DFT results

[r²SCAN+rVV10] ZrTe3(001) (P2_1/m)/AlF3(11-20) (R-3c) interface: minimum distance across the interface d_min = 3.41 Å, interfacial dipole shift = -0.25 eV
[r²SCAN+rVV10] MgAg(100) (Pm-3m)/AgIn5Se8(001) (P-42m) interface: minimum distance across the interface d_min = 2.54 Å, interfacial dipole shift = -1.80 eV
[r²SCAN+rVV10] Mn2Au(001) (I4/mmm)/FeBO3(10-14) (R-3c) interface: minimum distance across the interface d_min = 1.86 Å, interfacial dipole shift = -1.79 eV
[r²SCAN+rVV10] Pb2ZrTiO6(110) (I4mm) [perovskite (100)]/ZnCr2O4(100) (Fd-3m) interface: minimum distance across the interface d_min = 1.91 Å, interfacial dipole shift = -1.83 eV
[r²SCAN+rVV10] Pm-3m ZrRu(110) on I4/mmm K2HgO2(001): minimum distance across the interface d_min = 2.06 Å, interfacial dipole shift = 2.47 eV
[r²SCAN+rVV10] Fm-3m ZrB12(110) on Fd-3m Lu2Ti2O7(110): minimum distance across the interface d_min = 1.38 Å, interfacial dipole shift = 1.10 eV
[r²SCAN+rVV10] KTaO3(110) (Pm-3m)/BaAu2P4(001) (Fddd) interface: minimum distance across the interface d_min = 1.62 Å
[r²SCAN+rVV10] Rh2P(110) (Fm-3m)/YNiSb(110) (F-43m) interface: minimum distance across the interface d_min = 2.28 Å, interfacial dipole shift = 1.33 eV
[r²SCAN+rVV10] P6/mmm YSi2(11-20) on P63/mmc BaAgSb(10-10): minimum distance across the interface d_min = 2.40 Å, interfacial dipole shift = 0.04 eV
[r²SCAN+rVV10] Fe4N(110) (Pm-3m)/La2Hf2O7(110) (Fd-3m) interface: minimum distance across the interface d_min = 1.96 Å, interfacial dipole shift = 1.51 eV
[r²SCAN+rVV10] Fd-3m YRh2(100) on I4/mmm K2MgH4(001): minimum distance across the interface d_min = 1.74 Å, interfacial dipole shift = 3.90 eV
[r²SCAN+rVV10] Pm-3m LaPd3(110) on R-3 MnTiO3(10-14): minimum distance across the interface d_min = 2.18 Å, interfacial dipole shift = -0.47 eV
[r²SCAN+rVV10] NbO(110) (Pm-3m)/ZnSnAs2(110) (I-42d) interface: minimum distance across the interface d_min = 2.57 Å, interfacial dipole shift = -2.12 eV
[r²SCAN+rVV10] ErMg(100) (Pm-3m)/Ag3PO4(100) (P-43n) interface: minimum distance across the interface d_min = 2.18 Å, interfacial dipole shift = -2.15 eV
[r²SCAN+rVV10] Bi(01-12) (R-3m)/AlF3(10-14) (R-3c) interface: minimum distance across the interface d_min = 3.16 Å, interfacial dipole shift = -0.37 eV
[r²SCAN+rVV10] Pd3Sn(110) (Pm-3m)/BAs(110) (F-43m) interface: minimum distance across the interface d_min = 2.11 Å, interfacial dipole shift = -0.74 eV
[r²SCAN+rVV10] WN(0001) (P-6m2)/BaCO3(100) (Pnma) interface: minimum distance across the interface d_min = 1.98 Å, interfacial dipole shift = 2.10 eV
[r²SCAN+rVV10] Sc3InN(100) (Pm-3m)/BaMg2As2(10-11) (P-3m1) interface: minimum distance across the interface d_min = 2.15 Å, interfacial dipole shift = 0.86 eV
[r²SCAN+rVV10] ScRh3(100) (Pm-3m)/TiPtGe(100) (F-43m) interface: minimum distance across the interface d_min = 2.46 Å, interfacial dipole shift = 0.38 eV
[r²SCAN+rVV10] Co2MnSi(110) (Fm-3m)/BaSnO3(110) (Pm-3m) interface: minimum distance across the interface d_min = 1.84 Å, interfacial dipole shift = 0.04 eV
[r²SCAN+rVV10] P42/mnm CrO2(100) on P-1 HfZrO4(110) [baddeleyite (110)]: minimum distance across the interface d_min = 1.84 Å, interfacial dipole shift = 1.10 eV
[r²SCAN+rVV10] TaC(100) (Fm-3m)/ScVO4(110) (I4_1/amd) interface: minimum distance across the interface d_min = 2.03 Å, interfacial dipole shift = -1.49 eV
[r²SCAN+rVV10] Pbam Y4C5(010) on P21/m V2O5(001): minimum distance across the interface d_min = 2.34 Å, interfacial dipole shift = -4.07 eV
[r²SCAN+rVV10] Nb(110) (Im-3m)/BaSiN2(010) (Cmce) interface: minimum distance across the interface d_min = 3.80 Å, interfacial dipole shift = 2.79 eV